* an O vacancy in amorphous InGaZnO4 of low density (5.24 g/cm³), mean over sites: DFT-r2SCAN (remark: a learned potential made the glass; not checked against measurements; the RPA puts such levels lower in energy) transition level (2+/0) below E$_c$ -0.01 eV, E$_{CBM}$ − ε(+2/0), with any energy-lowering hop made in each charge state -0.12 eV, ε(+2/0) below the CBM, with both charge states at the same site 0.03 eV